| crystal | symmetry | theory | result |
|---|---|---|---|
| NaCaRhH6 | F-43m | r²SCAN | mean Bader atomic volume of sodium 8.7 Å³; mean Bader atomic volume of calcium 13.4 Å³; mean Bader atomic volume of rhodium 17.3 Å³; mean Bader atomic volume of hydrogen 8.7 Å³ |
| Pd8AgGa2 | C2/m | r²SCAN | mean Bader atomic volume of palladium 15.9 Å³; mean Bader atomic volume of silver 15.5 Å³; mean Bader atomic volume of gallium 11.2 Å³ |